| Formula | Symmetry | System | Theory | Mean atomic volume [Å³/atom] |
|---|---|---|---|---|
| Rb2KAg3Sb2 | R-3m, No. 166 | biaxially strained by +1% in the (10-10) plane | PET-OMat-S (machine-learned potential) | 35.0 |
| Pd4NiAgSn2 | P4/nmm, No. 129 | - | r²SCAN | 15.9 |
| NbRhCoCu | F-43m, No. 216 | - | MACE-MPA-0 (machine-learned potential) | 13.8 |
| Ti2ZrSe2Te4 | P3m1 | -0.8% biaxial strain in the (0001) plane | rVV10 | 27.8 |
| Cd3BeS2Te2 | Pm, No. 6 | - | HSE06 | 26.9 |
| TaV3B4 | P-1, No. 2 | - | GGA-PBEsol | 9.5 |
| ordered Ba0.5Ca0.5TiO3 | Amm2, No. 38 | biaxially strained by +3% in the (010) plane | GGA-PBEsol | 12.6 |
| Nb4Pt5Pd | P4/mmm, No. 123 | - | r²SCAN | 16.0 |